Simulation summary

With r2SCAN+rVV10, we obtain for Br$_7$Cd$_2$Cs$_2$Tl [I4/mmm] an energy of formation of -1.36 eV/atom.
Calculations on Sr3GaAs3 [Cmce] with r2SCAN+rVV10 yield a band centre from the valence band top (filled shells, As 4p) of -1.55 eV.
Calculations on PrMoO4Br [P-1] with r2SCAN yield an electrons per atom (filled shells, Pr 5d) of 1.2, a band centre from the valence band top (filled shells, Pr 5d) of -3.49 eV, an electrons per atom (filled shells, Mo 4d) of 3.4, a band centre from the valence band top (filled shells, Mo 4d) of -5.08 eV, an electrons per atom (filled shells, O 2p) of 4.7 and a band centre from the valence band top (filled shells, O 2p) of -3.41 eV.
With r2SCAN, we obtain for Cu$_2$LaSn [P6$_3$/mmc] a quadrupole coupling size (Cu) of 4.37 MHz, a highest NQR line (Cu) of 2.18 MHz, a field gradient Vzz (Sn) of -5.77 ×10²¹ V/m² and a field gradient's asymmetry (Sn) of 0.00.
Calculations on CuLa$_2$Pt$_3$ [Fmmm] with r2SCAN yield a reflectance (450 nm) of 52 %, a reflectance (550 nm) of 52 %, a reflectance (633 nm) of 47 % and a reflectance (650 nm) of 46 %.
Calculations on AsAuO$_6$Te [P$\bar{3}$1c] with r2SCAN yield a permittivity at 633 nm (ε1) of 4.4 and a permittivity at 633 nm (ε2) of 1.5.
With r2SCAN, we obtain for AsLa$_2$Rh$_8$ [Amm2] an interband ε2 (0.5 eV) of 123, an interband ε2 (0.75 eV) of 73, an interband ε2 (1 eV) of 54, an interband ε2 (1.25 eV) of 38, an interband ε2 (1.5 eV) of 33 and an interband ε2 (2 eV) of 22.
Calculations on AlBa$_2$Ga$_3$ [Fmmm] with r2SCAN yield a reflectance (450 nm) of 45 %, a reflectance (550 nm) of 31 %, a reflectance (633 nm) of 27 % and a reflectance (650 nm) of 34 %.
With r2SCAN, we obtain for N$_3$OSc$_4$ [Pm$\bar{3}$m] an interband ε2 (3 eV) of 3.1 and an interband ε2 (5 eV) of 4.9.
With r2SCAN+rVV10, we obtain for C$_8$H$_{16}$N$_2$NiS$_2$ [C2/c] a hole mass (along b) of 8.9 m_e, a hole mass (at 2° from the normal to the ab plane) of 26 m_e and a hole mass (at 2° from a) of 46 m_e.
With r2SCAN+rVV10, we obtain for AsIn$_3$S$_3$ [Cm] a bulk over shear modulus of 2.12, a longitudinal sound speed of 3.42 km/s, a transverse sound speed of 1.84 km/s, a mean sound speed of 2.06 km/s, a Debye temperature of 203 K and a minimum lattice thermal conductivity of 0.44 W/(m K).
With r2SCAN+rVV10, we obtain for C10H16Cl2N4O8 [P-1] an energy above hull of 593 meV/atom, a cohesive energy of 4.15 eV/atom and a density of 1.77 g/cm³.
Calculations on MnNiRhSn [I$\bar{4}$m2] with r2SCAN yield an energy of formation of -0.39 eV/atom.
Calculations on Zr2RhPd5 [Pbam] with r2SCAN yield a states at the Fermi level per eV per atom of its element (Zr 4d) of 0.21, a states at the Fermi level per eV per atom of its element (Rh 4d) of 0.69 and a states at the Fermi level per eV per atom of its element (Pd 4d) of 0.23.
With r2SCAN, we obtain for CuNi$_2$Ta [Pmmn] a states at the Fermi level of 0.53 per eV per atom.
With r2SCAN+SOC, we obtain for Ag$_3$O$_4$P [R3c] a valence spin splitting of 6 meV, a valence spin splitting coefficient α of 0.09 eV Å and a conduction spin splitting of 0.00 meV.